DFT results

Compound & System & Functional & Remark & Distance from Ru to its nearest atom [Å] \\
\hline
interstitial Ru in organosilicate glass (SiCOH) with a methyl-to-Si ratio of 1 & charge state -1, averaged over the lowest-energy site in each cell & r²SCAN & this method missed its lab check; the glass is a bond-switching model & 1.59 \\
single Ru atom inserted into an amorphous SiCN:H network with 21 at.% H & charge state +3, averaged over the lowest-energy site in each cell & r²SCAN & this method missed its lab check; the glass is a bond-switching model; the guest binds to a flaw of the glass in some cells & 1.73 \\